Crystal  System  Functional  Remark  Mean bond length ⟨r⟩ of the stretching bonds [Å]
amorphous SiO$_{2}$ with 4.1 OH/nm²  band of the symmetric C-H stretch of CH3 bonded to O (one mode per cell) at the reacting site after the step O-H* + SiMe3(OMe) → O-SiMe2(OMe)* + CH4, 1.5 nm² cell  rev-vdW-DF2  one small patch, and a learned potential made the glass; the product may have lower forms  1.101